{"compound": "Cu2GaAlSe2S2", "space_group": "C2", "system": "(11-1) surface, ending in S over Al, from the bulk band edges", "method": "r2SCAN", "ionisation energy [eV]": 5.67}